{"compound": "V3MnGa2C2", "space_group": "P3m1", "method": "DFT (r2SCAN)", "d ln M/d ln V": 0.91, "bulk modulus [GPa]": 172}
{"compound": "WFeP2", "space_group": "P63/mmc", "method": "DFT (r2SCAN)", "d ln M/d ln V": 1.75, "bulk modulus [GPa]": 193}
{"compound": "Sc2CoAgGa4", "space_group": "Amm2", "method": "DFT (r2SCAN)", "d ln M/d ln V": 14.4, "bulk modulus [GPa]": 104}
{"compound": "Ni9NbAs2", "space_group": "P4/mmm", "method": "DFT (r2SCAN)", "d ln M/d ln V": 2.02, "bulk modulus [GPa]": 202}